{"compound": "NbPdRu", "space_group": "C2/m, No. 12", "method": "r2SCAN", "zz component of the Nb electric-field-gradient tensor in its principal axis system [×10²¹ V/m²]": 4.00, "η_Q(Nb)": 0.24, "abs(C_Q) for Nb [MHz]": 30.9, "highest zero-field quadrupole resonance frequency of the Nb nuclei [MHz]": 5.13, "zz component of the Ru electric-field-gradient tensor in its principal axis system [×10²¹ V/m²]": 8.89, "η_Q(Ru)": 0.05}